DFT results

Within r2SCAN, Ni5SbTe2 (No. 139) (remark: doubtful: it includes the strain energy of another functional's geometry) is found to have a formation energy per atom of -0.19 eV atom⁻¹.

InGa2Sb3 (No. 25) was studied in WC (remark: doubtful: it includes the strain energy of another functional's geometry), where its formation energy per atom equals -0.10 eV atom⁻¹.

CaAlTaO5 (C2/c) was studied in MACE-MPA-0 (machine-learned potential), where its formation energy per atom equals -3.23 eV atom⁻¹.

Within r2SCAN-L, Pt5Sn (No. 189) is found to have a formation energy per atom of -0.19 eV atom⁻¹.

Within r2SCAN+D3(BJ), InGaSb2O8 (No. 2) is found to have a formation energy per atom of -1.79 eV atom⁻¹.

Experimentally, CoS (P63/mmc) has a formation enthalpy of -19.8 kcal/mol, or -0.429 eV/atom (β, 298 K). Within mBEEF, NiAs-type CoS (P63/mmc) is found to have a formation energy per atom of -0.31 eV atom⁻¹.

Within PBEsol, Hg4ZnSe2Te3 (No. 44) is found to have a formation energy per atom of -0.22 eV atom⁻¹.

Within rVV10, MgTaVO2F8 (No. 8) is found to have a formation energy per atom of -3.14 eV atom⁻¹.

RuGe2 (No. 140) was studied in SevenNet-l3i5 (machine-learned potential), where its formation energy per atom equals -0.23 eV atom⁻¹.

Within HSE06, Ga3AlSb4 (No. 38) is found to have a formation energy per atom of -0.26 eV atom⁻¹.

Within LDA, MgAu2Al (Fm-3m) is found to have a formation energy per atom of -0.56 eV atom⁻¹.

BaAlSiN3 (P21) was studied in PET-MAD-S 1.6 (machine-learned potential), where its formation energy per atom equals -1.43 eV atom⁻¹.